DFT results

* amorphous Ga-Zn oxide (Ga:Zn = 1:1), Ga atom (neighbours O at 1.79, 1.83 and 1.85 Å; H at 1.70 Å; nearest metal Ga at 3.00 Å; 1.7 Å from the defect) at an O vacancy holding one H (charge 0; as H on metal; the missing O was bonded to 2 Ga and 1 Zn; nearest metals Ga at 1.6 Å, Ga at 1.9 Å, Zn at 2.5 Å, Zn at 3.0 Å and Zn at 3.3 Å): LAK on r²SCAN geometries (remark: a learned potential made the glass; this form is never the stable one in HSE06) local s spin magnetization inside the PAW sphere 0.011 electrons, n_p↑ − n_p↓ within the atomic PAW sphere 0.027 electrons, spin-up minus spin-down d occupation in the atom's PAW sphere 0.006 electrons
* amorphous In-Ga-Zn oxide (In:Ga:Zn = 1:3:6), Zn atom (neighbours O at 1.83 and 1.85 Å; nearest metal Ga at 2.61 Å; 2.53 Å from the defect) at an O vacancy holding one H (charge 0; as H on metal; the missing O was bonded to 2 Ga and 1 Zn; nearest metals Ga at 1.8 Å, Zn at 2.0 Å, Ga at 2.4 Å, Zn at 2.5 Å and Zn at 3.1 Å): LAK on r²SCAN geometries (remark: a learned potential made the glass; it may ionize in a larger cell; this form is never the stable one in HSE06) local s spin magnetization inside the PAW sphere 0.044 electrons, n_p↑ − n_p↓ within the atomic PAW sphere 0.061 electrons, spin-up minus spin-down d occupation in the atom's PAW sphere 0.036 electrons
* amorphous In-Ga-Zn oxide (In:Ga:Zn = 5:1:6), O atom (neighbours Zn at 1.91 Å (which has 4 O), Zn at 1.97 Å (4 O), Zn at 2.01 Å (5 O), In at 2.30 Å (6 O); 2.37 Å from the defect) with the most spin in its sphere at interstitial H (charge 0; as H on metal; nearest metals Zn at 1.6 Å, Zn at 1.8 Å, Zn at 2.4 Å, Zn at 3.2 Å and Zn at 3.3 Å): r2SCAN (remark: a learned potential made the glass; the structure isn't a minimum in HSE06; this form is never the stable one in HSE06) local s spin magnetization inside the PAW sphere 0.005 electrons, n_p↑ − n_p↓ within the atomic PAW sphere 0.205 electrons
* amorphous InGaZnO4 (cooled at 3 K/ps), O atom (neighbours Ga at 1.84 Å (which has 4 O), In at 2.04 Å (4 O), Zn at 2.05 Å (4 O); 2.81 Å from the defect) at an O vacancy (charge +1; the missing O was bonded to 3 In; nearest metals In at 2.1 Å, In at 2.2 Å, In at 2.3 Å, Zn at 2.9 Å and Ga at 3.4 Å): HSE06 on r²SCAN geometries (remark: a learned potential made the glass; this form is never the stable one in HSE06) local s spin magnetization inside the PAW sphere 0.006 electrons, n_p↑ − n_p↓ within the atomic PAW sphere 0.046 electrons
* amorphous phase of In-Ga-Zn-O with 4:2:3 cation stoichiometry, O atom (neighbours Ga at 1.89 Å (which has 4 O), In at 2.08 Å (5 O), In at 2.21 Å (6 O); H at 1.86 Å; 1.86 Å from the defect) at interstitial H (charge 0; as H on metal; nearest metals In at 2.0 Å, In at 2.2 Å, Ga at 2.3 Å, In at 2.5 Å and In at 3.3 Å): HSE06 on r²SCAN geometries (remark: a learned potential made the glass; this form is never the stable one in HSE06) local s spin magnetization inside the PAW sphere 0.009 electrons, n_p↑ − n_p↓ within the atomic PAW sphere 0.174 electrons
* amorphous In-Ga-Zn oxide (In:Ga:Zn = 2:3:1), Zn atom (neighbours O at 1.95, 2.11, 2.15, 2.26 and 2.38 Å; H at 1.76 Å; nearest metal Ga at 3.08 Å; 1.76 Å from the defect) at interstitial H (charge 0; as H on metal; nearest metals Zn at 1.8 Å, Ga at 2.6 Å, Ga at 2.7 Å, Ga at 2.9 Å and Zn at 3.1 Å): r2SCAN (remark: a learned potential made the glass; this form is never the stable one in HSE06) local s spin magnetization inside the PAW sphere 0.006 electrons, n_p↑ − n_p↓ within the atomic PAW sphere 0.018 electrons, spin-up minus spin-down d occupation in the atom's PAW sphere 0.044 electrons
* amorphous In-Ga oxide (In:Ga = 1:5), O atom (neighbours Ga at 1.86 Å (which has 4 O), In at 2.12 Å (5 O), In at 2.28 Å (6 O), In at 2.56 Å (6 O); 2.75 Å from the defect) at an O vacancy (charge +1; the missing O was bonded to 2 In and 2 Ga; nearest metals Ga at 2.1 Å, In at 2.2 Å, In at 2.2 Å, Ga at 2.6 Å and Ga at 3.1 Å): r2SCAN (remark: a learned potential made the glass; this form is never the stable one in HSE06) local s spin magnetization inside the PAW sphere 0.009 electrons, n_p↑ − n_p↓ within the atomic PAW sphere 0.041 electrons
* amorphous Ga-Zn mixed oxide with a molar Ga-to-Zn ratio of 1:2, Zn atom (neighbours O at 1.94, 1.98, 2.06 and 2.17 Å; nearest metal Zn at 2.72 Å; 5.45 Å from the defect) at an O vacancy holding one H (charge 0; as H on metal; the missing O was bonded to 1 Ga and 3 Zn; nearest metals Zn at 1.7 Å, Zn at 1.9 Å, Zn at 2.3 Å, Ga at 2.7 Å and Zn at 3.3 Å): HSE06 on r²SCAN geometries (remark: a learned potential made the glass; this form is never the stable one in HSE06) local s spin magnetization inside the PAW sphere 0.005 electrons, n_p↑ − n_p↓ within the atomic PAW sphere 0.004 electrons, spin-up minus spin-down d occupation in the atom's PAW sphere 0.001 electrons
* amorphous Ga-Zn mixed oxide with a molar Ga-to-Zn ratio of 2:1, Ga atom (neighbours O at 1.87, 1.91, 1.95 and 2.01 Å; nearest metal Ga at 2.81 Å; 1.75 Å from the defect) with the most spin in its sphere at an O vacancy (charge +1; the missing O was bonded to 3 Ga; nearest metals Ga at 1.8 Å, Ga at 1.9 Å, Ga at 2.7 Å, Ga at 3.4 Å and Zn at 3.4 Å): HSE06 on r²SCAN geometries (remark: a learned potential made the glass; this form is never the stable one in HSE06) local s spin magnetization inside the PAW sphere 0.072 electrons, n_p↑ − n_p↓ within the atomic PAW sphere 0.064 electrons, spin-up minus spin-down d occupation in the atom's PAW sphere 0.011 electrons
* amorphous phase of In-Ga-Zn-O with 2:1:2 cation stoichiometry, O atom (neighbours Ga at 1.86 Å (which has 3 O), Zn at 2.12 Å (5 O), In at 2.20 Å (5 O), In at 2.20 Å (6 O); 2.69 Å from the defect) at an O vacancy (charge +1; the missing O was bonded to 2 Ga and 1 Zn; nearest metals Ga at 1.6 Å, Ga at 1.9 Å, Zn at 2.1 Å, Zn at 3.0 Å and In at 3.2 Å): HSE06 on r²SCAN geometries (remark: a learned potential made the glass; this form is never the stable one in HSE06) local s spin magnetization inside the PAW sphere 0.005 electrons, n_p↑ − n_p↓ within the atomic PAW sphere 0.041 electrons
* amorphous In-Zn mixed oxide with a molar In-to-Zn ratio of 1:1, Zn atom (neighbours O at 1.97, 1.98, 2.04, 2.06 and 2.15 Å; nearest metal Zn at 2.81 Å; 3.72 Å from the defect) at interstitial H (charge 0; as H on metal; nearest metals Zn at 1.8 Å, Zn at 1.8 Å, In at 3.6 Å, In at 3.6 Å and Zn at 3.6 Å): HSE06 on r²SCAN geometries (remark: a learned potential made the glass; this form is never the stable one in HSE06) local s spin magnetization inside the PAW sphere -0.001 electrons, n_p↑ − n_p↓ within the atomic PAW sphere 0.000 electrons, spin-up minus spin-down d occupation in the atom's PAW sphere 0.003 electrons
* amorphous Ga-Zn mixed oxide with a molar Ga-to-Zn ratio of 5:1, Ga atom (neighbours O at 1.90, 1.91, 1.94 and 1.95 Å; nearest metal Ga at 2.66 Å; 2.36 Å from the defect) at an O vacancy (charge +1; the missing O was bonded to 3 Ga; nearest metals Ga at 1.9 Å, Ga at 2.1 Å, Ga at 2.4 Å, Ga at 2.4 Å and Ga at 3.2 Å): LAK on r²SCAN geometries (remark: a learned potential made the glass; this form is never the stable one in HSE06) local s spin magnetization inside the PAW sphere 0.050 electrons, n_p↑ − n_p↓ within the atomic PAW sphere 0.058 electrons, spin-up minus spin-down d occupation in the atom's PAW sphere 0.018 electrons
* am-Ga2O3, O atom (neighbours Ga at 1.90 Å (which has 5 O), Ga at 1.91 Å (5 O), Ga at 1.92 Å (4 O), Ga at 2.35 Å (6 O); 2.89 Å from the defect) at an O vacancy (charge +1; the missing O was bonded to 3 Ga; nearest metals Ga at 1.7 Å, Ga at 1.9 Å, Ga at 2.0 Å, Ga at 3.1 Å and Ga at 3.4 Å): HSE06 on r²SCAN geometries (remark: a learned potential made the glass; this form is never the stable one in HSE06) local s spin magnetization inside the PAW sphere 0.005 electrons, n_p↑ − n_p↓ within the atomic PAW sphere 0.047 electrons
* amorphous Ga-Zn oxide (Ga:Zn = 1:5), O atom (neighbours Ga at 1.82 Å (which has 4 O), Zn at 1.95 Å (3 O), Zn at 1.99 Å (4 O); 2.47 Å from the defect) at an O vacancy (charge +1; the missing O was bonded to 1 Ga and 3 Zn; nearest metals Zn at 1.4 Å, Zn at 2.1 Å, Zn at 2.2 Å, Ga at 2.3 Å and Zn at 3.4 Å): LAK on r²SCAN geometries (remark: a learned potential made the glass; this form is never the stable one in HSE06) local s spin magnetization inside the PAW sphere 0.003 electrons, n_p↑ − n_p↓ within the atomic PAW sphere 0.038 electrons
* amorphous phase of In-Ga-Zn-O with 1:1:2 cation stoichiometry, Zn atom (neighbours O at 1.99, 2.08, 2.13 and 2.23 Å; H at 1.74 Å; nearest metal In at 3.02 Å; 1.74 Å from the defect) at an O vacancy holding one H (charge 0; as H on metal; the missing O was bonded to 1 In and 3 Zn; nearest metals Zn at 1.7 Å, In at 1.9 Å, Zn at 2.1 Å, Zn at 2.6 Å and Zn at 3.5 Å): LAK on r²SCAN geometries (remark: a learned potential made the glass; it may ionize in a larger cell; this form is never the stable one in HSE06) local s spin magnetization inside the PAW sphere 0.016 electrons, n_p↑ − n_p↓ within the atomic PAW sphere 0.013 electrons, spin-up minus spin-down d occupation in the atom's PAW sphere 0.005 electrons
* amorphous In-Ga-Zn oxide (In:Ga:Zn = 3:1:2), Zn atom (neighbours O at 1.87, 1.91, 2.07 and 2.23 Å; H at 1.96 Å; nearest metal Zn at 2.88 Å; 1.96 Å from the defect) at an O vacancy holding two H (charge +1; as two H on metals; the missing O was bonded to 2 In, 1 Ga and 1 Zn; nearest metals In at 2.1 Å, In at 2.1 Å, Ga at 2.3 Å, Zn at 2.8 Å and Ga at 3.3 Å): HSE06 on r²SCAN geometries (remark: a learned potential made the glass; this form is never the stable one in HSE06) local s spin magnetization inside the PAW sphere -0.011 electrons, n_p↑ − n_p↓ within the atomic PAW sphere -0.003 electrons, spin-up minus spin-down d occupation in the atom's PAW sphere 0.044 electrons
* amorphous phase of In-Ga-Zn-O with 1:3:2 cation stoichiometry, O atom (neighbours Ga at 1.83 Å (which has 3 O), Ga at 1.87 Å (4 O), Zn at 1.99 Å (4 O); 2.79 Å from the defect) at an O vacancy (charge +1; the missing O was bonded to 3 Ga; nearest metals Ga at 1.7 Å, Ga at 1.7 Å, Zn at 3.1 Å, Ga at 3.3 Å and Zn at 3.3 Å): HSE06 on r²SCAN geometries (remark: a learned potential made the glass; this form is never the stable one in HSE06) local s spin magnetization inside the PAW sphere 0.004 electrons, n_p↑ − n_p↓ within the atomic PAW sphere 0.048 electrons
* amorphous In-Ga mixed oxide with a molar In-to-Ga ratio of 3:1, In atom (neighbours O at 2.06, 2.08, 2.08 and 2.17 Å; nearest metal Ga at 3.15 Å; 2.14 Å from the defect) with the most spin in its sphere at an O vacancy (charge +1; the missing O was bonded to 3 In; nearest metals In at 2.1 Å, In at 2.3 Å, In at 2.4 Å, In at 2.8 Å and Ga at 3.7 Å): LAK on r²SCAN geometries (remark: a learned potential made the glass; it may ionize in a larger cell; this form is never the stable one in HSE06) local s spin magnetization inside the PAW sphere 0.040 electrons, n_p↑ − n_p↓ within the atomic PAW sphere 0.035 electrons, spin-up minus spin-down d occupation in the atom's PAW sphere 0.011 electrons
* amorphous In-Zn mixed oxide with a molar In-to-Zn ratio of 1:5, In atom (neighbours O at 2.13, 2.15, 2.17, 2.18, 2.19 and 2.22 Å; nearest metal Zn at 2.86 Å; 4.42 Å from the defect) at interstitial H (charge 0; as H on metal; nearest metals Zn at 1.8 Å, In at 2.0 Å, Zn at 2.8 Å, Zn at 2.9 Å and Zn at 3.0 Å): HSE06 on r²SCAN geometries (remark: a learned potential made the glass; the structure isn't a minimum in HSE06; this form is never the stable one in HSE06) local s spin magnetization inside the PAW sphere -0.001 electrons, n_p↑ − n_p↓ within the atomic PAW sphere 0.000 electrons, spin-up minus spin-down d occupation in the atom's PAW sphere 0.001 electrons
* amorphous In-Ga mixed oxide with a molar In-to-Ga ratio of 1:1, O atom (neighbours Ga at 1.93 Å (which has 5 O), In at 2.04 Å (5 O), In at 2.05 Å (5 O); 2.11 Å from the defect) at an O vacancy (charge +1; the missing O was bonded to 3 In; nearest metals In at 2.0 Å, In at 2.1 Å, In at 2.5 Å, Ga at 3.4 Å and In at 3.4 Å): HSE06 on r²SCAN geometries (remark: a learned potential made the glass; this form is never the stable one in HSE06) local s spin magnetization inside the PAW sphere 0.005 electrons, n_p↑ − n_p↓ within the atomic PAW sphere 0.039 electrons
* amorphous phase of In-Ga-Zn-O with 5:1:3 cation stoichiometry, O atom (neighbours Ga at 1.86 Å (which has 5 O), Zn at 2.01 Å (4 O), In at 2.19 Å (6 O), In at 2.52 Å (6 O); 2.33 Å from the defect) at interstitial H (charge 0; as H on metal; nearest metals Zn at 1.8 Å, In at 2.0 Å, In at 2.7 Å, Zn at 2.9 Å and Zn at 3.6 Å): HSE06 on r²SCAN geometries (remark: a learned potential made the glass; the structure isn't a minimum in HSE06; this form is never the stable one in HSE06) local s spin magnetization inside the PAW sphere 0.004 electrons, n_p↑ − n_p↓ within the atomic PAW sphere 0.085 electrons
* amorphous In-Zn mixed oxide with a molar In-to-Zn ratio of 5:1, O atom (neighbours Zn at 1.98 Å (which has 4 O), In at 2.08 Å (5 O), In at 2.16 Å (5 O), In at 2.31 Å (6 O); 2.43 Å from the defect) at interstitial H (charge 0; as H on metal; nearest metals Zn at 1.7 Å, In at 2.1 Å, In at 3.0 Å, In at 3.1 Å and In at 3.2 Å): LAK on r²SCAN geometries (remark: a learned potential made the glass; the structure isn't a minimum in HSE06; this form is never the stable one in HSE06) local s spin magnetization inside the PAW sphere 0.004 electrons, n_p↑ − n_p↓ within the atomic PAW sphere 0.083 electrons